First-principles data

Crystal & Symmetry & System & Functional & Remark & Result \\
\hline
cubic perovskite BaMoO$_3$ & - & Te substitutional on Mo ($\mathrm{Te_{Mo}}$), 1 in 8 & r2SCAN meta-GGA & - & mean density of states in a window of roughly ±0.4 eV centred on E$_F$ 0.374 states/eV per atom \\
Ca$_3$Cu$_2$Mn$_2$As$_4$ & P$\bar{3}$m1 & Zn substitutional on As ($\mathrm{Zn_{As}}$) (3-fold site), 1 in 12 & r2SCAN meta-GGA & - & lattice parameter a 4.192 Å; c lattice constant 14.92 Å; average distance from the dopant site to its 3 nearest neighbors 2.419 Å; atomic volume change ΔΩ/Ω$_0$ 0.394 % \\
HfZr3Nb & P-1 & (010) surface, 7.0 Å film & HSE06 hybrid DFT & - & WF 3.78 eV \\
BaAg$_2$SiS$_3$Se & Cm & Br substitutional on Se ($\mathrm{Br_{Se}}$), 1 in 4 & r2SCAN meta-GGA & - & computed widest gap in the density of states around E$_F$ 0.939 eV; computed HOMO-LUMO energy gap ΔE$_{HL}$ 0.000 eV \\
MgZrRhAl & F$\bar{4}$3m & Cd substitutional on Al ($\mathrm{Cd_{Al}}$), 1 in 8 & MS1 & doubtful: it includes the strain energy of another functional's geometry & substitution energy E$_{sub}$ 1.17 eV \\
Hf$_4$TiC$_5$ & I4/m & Sc substitutional on Ti ($\mathrm{Sc_{Ti}}$), 1 in 4 & DFT (PBEsol) & - & mean density of states in a window of roughly ±0.4 eV centred on E$_F$ 0.162 states/eV per atom \\
Y2Ni2Cu3 & C2/m & - & SevenNet-l3i5 (machine-learned potential) & - & bulk modulus K 85 GPa \\
Cs2MnBr6 & - & (111) film, about 12 Å thick (on the ordered crystal's own axes) & DFT (PBEsol) & - & electron affinity χ 5.07 eV \\
monoclinic MnCO3 (manganese carbonate) & P2/c, No. 13 & (0 1 0) surface plane, 14.3 Å thick & MS-B86bl & not the ground state; doubtful: it includes the strain energy of another functional's geometry & surface energy σ 0.54 J/m2 \\
Ba2SrAlO & P4/mmm & - & SevenNet-l3i5 (machine-learned potential) & - & bulk modulus K 30 GPa \\
Ta3Mo & Pmma & - & r2SCAN+SOC & - & mean density of states in a window of roughly ±0.4 eV centred on E$_F$ 0.936 states/eV per atom \\
Zr$_2$Ru$_3$NiSi$_3$ & Amm2 & - & DFT (PBEsol) & - & mean atomic volume 14.6 Å3/atom \\
rocksalt CaO & - & Ge substitutional on O ($\mathrm{Ge_{O}}$), 12.5% Ge & r2SCAN meta-GGA & - & net spin magnetization integrated over the cell 2 μB; largest local magnetic moment (spin contribution) 0.851 μB \\
Ca$_2$ScOsO$_6$ & P2$_1$/c & Y substitutional on Sc ($\mathrm{Y_{Sc}}$), 1 in 4 & HSEsol & not the ground state & computed widest gap in the density of states around E$_F$ 1.631 eV; computed HOMO-LUMO energy gap ΔE$_{HL}$ 1.631 eV; net spin magnetization integrated over the cell 12 μB; largest local magnetic moment (spin contribution) 1.637 μB \\
TiIr$_2$Ga & I4/mmm & - & DFT (PBEsol) & - & bulk modulus K 255 GPa \\
CaAgF3 & R3c & neutral Cu interstitial, 30-atom cell, from the pure elements & r2SCAN meta-GGA & - & E$_{form}$ 2.46 eV \\
V$_3$C$_2$ & Cmcm & (0 1 0) slab, 9.3 Å film & r2SCAN meta-GGA & - & WF 4.70 eV \\
KAgRuF$_6$ & P312 & neutral He in an interstitial position ($\mathrm{He_{i}}$), 27-atom cell & HSE06 hybrid DFT & doubtful: the cells may differ in a second way, such as a distortion that only some of them made, so their differences needn't come from the stated change & computed widest gap in the density of states around E$_F$ 2.422 eV; computed HOMO-LUMO energy gap ΔE$_{HL}$ 2.422 eV; largest local magnetic moment (spin contribution) 1.372 μB \\
AuAg$_2$In & I$\bar{4}$m2 & (1 0 0) slab, 6.3 Å film & r2SCAN meta-GGA & - & average distance from each atom to its closest neighbor 2.882 Å; vertical distance between the film's topmost and bottommost nuclei 4.664 Å; minimum atomic pair distance r$_{min}$ 2.833 Å \\
K$_3$Cl$_2$I & P$\bar{3}$m1 & (11$\bar{2}$0) slab, 11.4 Å film & DFT-LDA & - & computed E$_{gap}$ 3.31 eV \\
Hf5ZrCoIn2 & Amm2 & - & DFT (PBEsol) & - & mean atomic volume 20.2 Å3/atom \\
Si$_2$GeSn & Pmm2 & - & r2SCAN+SOC & - & mean density of states in a window of roughly ±0.4 eV centred on E$_F$ 0.079 states/eV per atom \\
Pd$_8$Cu$_2$In & C2/m & (1 0 0) slab, 13.2 Å film & HSE06 hybrid DFT & doubtful & mean density of states in a window of roughly ±0.2 eV centred on E$_F$ 0.444 states/eV per atom \\
Ba$_2$CaRuO$_6$ & Fm$\bar{3}$m & (1 1 0) slab, 5.9 Å film & DFT (PBEsol) & not the ground state & magnetic moment per atom 0.20 μ_B/atom \\
inverse spinel NiFe$_2$O$_4$ & Imma & Au substitutional on Ni ($\mathrm{Au_{Ni}}$), 1 in 4 & r2SCAN meta-GGA & doubtful: two programs disagree under PBEsol & substitution energy E$_{sub}$ 3.90 eV \\
Mg$_3$S$_2$Se & Cc & (0 1 0) slab, 18.3 Å film & DFT-LDA & doubtful: it includes the strain energy of another functional's geometry & surface energy σ 0.63 J/m2 \\
HfGeO$_4$ & P4/nbm & - & DFT (PBEsol) & - & computed widest gap in the density of states around E$_F$ 3.934 eV; computed HOMO-LUMO energy gap ΔE$_{HL}$ 3.934 eV \\
picotpaulite (Fe$_2$TlS$_3$) & - & - & PBEsol+DMFT & - & largest persistent d-electron local moment in the paramagnet 0.469 μB; largest instantaneous d-electron local moment 1.887 μB \\
LaHCl$_2$ & R3m & 2D form, 2 layers & PET-OMAD-S+D3(BJ) (machine-learned potential) & - & cleavage energy 0.35 J/m2 \\
2H-MoSe$_2$ & P6$_3$/mmc & Ge substitutional on Mo ($\mathrm{Ge_{Mo}}$), 1 in 8 & HSE06+D3(BJ) & doubtful & net spin magnetization integrated over the cell 2 μB; largest local magnetic moment (spin contribution) 0.449 μB \\
Sr$_2$PdIn$_2$ & C2/m & (0 1 0) slab, 8.8 Å film & r2SCAN meta-GGA & - & WF 3.13 eV \\
MoTlOI$_4$ & C2 & - & rVV10 & not the ground state; without LO-TO splitting & maximum zone-center phonon frequency (no LO-TO splitting) 642 cm⁻¹ \\